{"compound": "CaAgScS3", "space_group": "Cmcm", "method": "DFT (r2SCAN)", "density-of-states mass of conduction electrons [m0]": 1.1, "conduction-band effective DOS at 300 K [cm^-3]": 2.8e+19, "gap to the next-higher conduction band [eV]": 0.04, "effective mass (holes) [m0]": 0.88, "density of states effective mass of holes [m0]": 1.2, "effective valence band density of states (300 K) [cm^-3]": 3.2e+19}
{"compound": "Nd3MoO7", "space_group": "P212121", "method": "r2SCAN+U", "density-of-states mass of conduction electrons [m0]": 7.9, "conduction-band effective DOS at 300 K [cm^-3]": 5.6e+20, "energy separation to the next conduction band of the same spin [eV]": 0.00, "effective mass (holes) [m0]": 7.0, "density of states effective mass of holes [m0]": 9.2, "effective valence band density of states (300 K) [cm^-3]": 6.9e+20}